Simulation summary

compound & space group & case & functional & magnetic moment [μB/atom] \\
\hline
TaVIr$_{2}$O$_{8}$ & Immm, orthorhombic & -0.5% biaxial strain in the (001) plane & HSE06 & 0.0 \\